First-principles data

Calculations on monoclinic potassium dichloroiodate(I) in C2/c with PET-MAD-S 1.6 (machine-learned potential) yield a ΔE_f of -1.32 eV atom⁻¹.